DFT results

Compound; Symmetry; System; Theory; Remark; ΔHf [eV atom⁻¹]; measured
Cl2O2Pb2Sr; C2/m, #12; sheet, 1 layer; rVV10; -; -1.80; -
TiV5; Cmmm, #65; -; HSE06 hybrid DFT; doubtful: it includes the strain energy of another functional's geometry; 0.06; -
AgAlIn4Te8; P-42m, #111; -; DFT-LDA; -; -0.27; -
Si2Te3; P-31m, #162; -; r2SCAN meta-GGA; doubtful: it includes the strain energy of another functional's geometry; 0.01; Si2Te3 (P-31c): formation enthalpy = -18.3 kcal/mol (mass spectrometry of vapour)